r²SCAN gives a pair made of gallium-site calcium and a missing gallium atom in β-gallia (remark: Ca_Ga–v_Ga(-3) may not be converged; Ca_Ga–v_Ga can rearrange into a lower defect; the host may rearrange around v_Ga(-2); v_Ga can rearrange into a lower defect) an association energy (positive means attraction) for (Ca_{Ga}–V_{Ga})[-3] from Ca_{Ga}[-1] + V_{Ga}[-2] of -0.13 eV.

HSE gives a pair made of boron on the nitrogen site and a missing nitrogen atom in hexagonal boron nitride (remark: B_N–v_N(-2) has rearranged away from the named sites) an association energy (positive means attraction) for n-type limit, EF = Ec of 0.07 eV.

r²SCAN predicts that a pair made of gallium-site beryllium and gallium-site indium in GaN (gallium(III) nitride) has an association energy (positive means attraction) for (Be_{Ga}–In_{Ga})[-1] from Be_{Ga}[-1] + In_{Ga}[0] of 0.07 eV.

PBE0 gives a pair made of oxygen-site nitrogen and zirconium-site titanium in baddeleyite (zirconium oxide) an association energy (positive means attraction) for (N_{O}–Ti_{Zr})[+4] from N_{O}[+4] + Ti_{Zr}[0] of 0.75 eV, an association energy (positive means attraction) for (N_{O}–Ti_{Zr})[+2] from N_{O}[+2] + Ti_{Zr}[0] of 0.67 eV, an association energy (positive means attraction) for (N_{O}–Ti_{Zr})[-1] from N_{O}[-1] + Ti_{Zr}[0] of 0.12 eV and an association energy (positive means attraction) for (N_{O}–Ti_{Zr})[-2] from N_{O}[-1] + Ti_{Zr}[-1] of -0.27 eV.

r²SCAN gives a pair made of yttrium-site aluminum and interstitial oxygen in cubic yttrium(III) oxide (space group Ia-3) an association energy (positive means attraction) for (Al_{Y}–O_{i})[+2] from Al_{Y}[+1] + O_{i}[+1] of 0.85 eV, an association energy (positive means attraction) for (Al_{Y}–O_{i})[0] from Al_{Y}[0] + O_{i}[0] of 0.82 eV and an association energy (positive means attraction) for (Al_{Y}–O_{i})[-2] from Al_{Y}[0] + O_{i}[-2] of 0.07 eV.

HSE gives a pair made of oxygen-site carbon and hafnium-site zirconium in monoclinic hafnium dioxide an association energy (positive means attraction) for EF = Ev + Eg/2 of 0.06 eV, an association energy (positive means attraction) for n-type limit, EF = Ec of 0.00 eV and an association energy (positive means attraction) for neutral pair from neutral constituents of 0.08 eV.

HSE predicts that a pair made of substitutional silicon and substitutional tin in cubic diamond (carbon) has an association energy (positive means attraction) for p-type limit, EF = Ev of -0.87 eV, an association energy (positive means attraction) for EF = Ev + Eg/2 of -3.44 eV and an association energy (positive means attraction) for neutral pair from neutral constituents of -3.44 eV.

r²SCAN predicts that a pair made of indium-site titanium and a missing indium atom in bixbyite indium sesquioxide (remark: the host may rearrange around Ti_In–v_In(+2); the host may rearrange around v_In(+1)) has an association energy (positive means attraction) for (Ti_{In}–V_{In})[+2] from Ti_{In}[+1] + V_{In}[+1] of 0.24 eV.

HSE gives a pair made of arsenic-site sulfur and indium-site silicon in CuAu-I ordered In0.5Ga0.5As (space group P-4m2) (ordered arrangement of the alloy atoms) an association energy (positive means attraction) for (S_{As}–Si_{In})[+2] from S_{As}[+1] + Si_{In}[+1] of -0.65 eV.

HSE gives a magnesium divacancy in MgO (magnesia) (remark: v_Mg–v_Mg(0) can rearrange into a lower defect; the host may rearrange around v_Mg–v_Mg(0)) an association energy (positive means attraction) for (V_{Mg}–V_{Mg})[0] from V_{Mg}[0] + V_{Mg}[0] of 1.21 eV.

PBE0 predicts that Si on Al's site next to a vacancy of Al in α-Al2O3 (space group R-3c) (remark: Si_Al–v_Al(-4) may not be converged; Si_Al–v_Al can rearrange into a lower defect; v_Al can rearrange into a lower defect) has an association energy (positive means attraction) for (Si_{Al}–V_{Al})[-4] from Si_{Al}[-1] + V_{Al}[-3] of -0.36 eV.

r²SCAN predicts that a pair made of oxygen-site chlorine and an interstitial hydrogen atom in cuprite dicopper oxide (remark: the host may rearrange around Cl_O(-1); the host may rearrange around H_i(-1)) has an association energy (positive means attraction) for (Cl_{O}–H_{i})[-2] from Cl_{O}[-1] + H_{i}[-1] of 0.63 eV.

HSE gives a pair made of lanthanum-site hafnium and a missing lanthanum atom in A-type lanthanum(III) oxide (remark: a level of Hf_La(0) may be missing) an association energy (positive means attraction) for (Hf_{La}–V_{La})[-3] from Hf_{La}[0] + V_{La}[-3] of 0.48 eV.

PBE0 gives B on Si's site next to interstitial Li in α-quartz SiO2 (space group P3221) an association energy (positive means attraction) for (B_{Si}–Li_{i})[+1] from B_{Si}[0] + Li_{i}[+1] of 0.25 eV and an association energy (positive means attraction) for (B_{Si}–Li_{i})[0] from B_{Si}[-1] + Li_{i}[+1] of 1.46 eV.

HSE gives a pair made of hafnium-site titanium and a missing oxygen atom in zircon-type hafnium orthosilicate (remark: some electrons of Ti_Hf–v_O(-3) may be the host's own) an association energy (positive means attraction) for (Ti_{Hf}–V_{O})[-3] from Ti_{Hf}[-1] + V_{O}[-2] of 0.29 eV.

HSE predicts that a pair made of an interstitial hydrogen atom and an interstitial nitrogen atom in 4H-silicon carbide (remark: N_i can rearrange into a lower defect) has an association energy (positive means attraction) for (H_{i}–N_{i})[+1] from H_{i}[+1] + N_{i}[0] of 2.09 eV and an association energy (positive means attraction) for (H_{i}–N_{i})[0] from H_{i}[+1] + N_{i}[-1] of 3.52 eV.

PBE0 predicts that a pair made of oxygen-site fluorine and lanthanum-site strontium in rhombohedral lanthanum aluminum oxide has an association energy (positive means attraction) for (F_{O}–Sr_{La})[+1] from F_{O}[+1] + Sr_{La}[0] of 0.14 eV and an association energy (positive means attraction) for (F_{O}–Sr_{La})[0] from F_{O}[+1] + Sr_{La}[-1] of 0.27 eV.

r²SCAN predicts that Ga on Zn's site next to a vacancy of O in InGaZnO4 (space group P2/m) (an ordered alloy) has an association energy (positive means attraction) for (Ga_{Zn}–V_{O})[+3] from Ga_{Zn}[+1] + V_{O}[+2] of -0.91 eV and an association energy (positive means attraction) for (Ga_{Zn}–V_{O})[+1] from Ga_{Zn}[+1] + V_{O}[0] of -0.25 eV.

r²SCAN gives a pair made of a missing oxygen atom and an interstitial hydrogen atom in α-stannous oxide (space group P4/nmm) (remark: the atom fills the vacancy) an association energy (positive means attraction) for (V_{O}–H_{i})[+1] from V_{O}[0] + H_{i}[+1] of 1.38 eV.

r²SCAN predicts that a pair made of hafnium-site lanthanum and hafnium-site titanium in ordered Hf0.5Zr0.5O2 (space group Pc) (ordered arrangement of the alloy atoms) (remark: the host may rearrange around La_Hf–Ti_Hf(+1); the host may rearrange around La_Hf(+1)) has an association energy (positive means attraction) for (La_{Hf}–Ti_{Hf})[+1] from La_{Hf}[+1] + Ti_{Hf}[0] of 0.29 eV.

PBE0 predicts that a pair made of germanium-site hafnium and germanium-site yttrium in quartz-type germanium oxide (remark: the host may rearrange around Hf_Ge–Y_Ge(+2); Y_Ge can rearrange into a lower defect; the host may rearrange around Y_Ge(+2); a lower state of Y_Ge(+2) may be missing) has an association energy (positive means attraction) for (Hf_{Ge}–Y_{Ge})[+2] from Hf_{Ge}[0] + Y_{Ge}[+2] of 0.45 eV.

HSE predicts that a pair made of selenium-site nitrogen and an interstitial hydrogen atom in 2H-tungsten diselenide (space group P6_3/mmc) has an association energy (positive means attraction) for p-type limit, EF = Ev of 1.91 eV, an association energy (positive means attraction) for EF = Ev + Eg/2 of 2.26 eV, an association energy (positive means attraction) for n-type limit, EF = Ec of 1.99 eV and an association energy (positive means attraction) for neutral pair from neutral constituents of 3.08 eV.

r²SCAN predicts that a pair made of cadmium-site silver and tellurium-site chlorine in CdTe (cadmium telluride) has an association energy (positive means attraction) for (Ag_{Cd}–Cl_{Te})[0] from Ag_{Cd}[-1] + Cl_{Te}[+1] of 0.49 eV.

PBE0 predicts that a beryllium divacancy in bromellite (beryllia) (remark: v_Be–v_Be can rearrange into a lower defect) has an association energy (positive means attraction) for (V_{Be}–V_{Be})[0] from V_{Be}[0] + V_{Be}[0] of 0.78 eV, an association energy (positive means attraction) for (V_{Be}–V_{Be})[-1] from V_{Be}[-1] + V_{Be}[0] of 0.73 eV and an association energy (positive means attraction) for (V_{Be}–V_{Be})[-2] from V_{Be}[-1] + V_{Be}[-1] of 0.09 eV.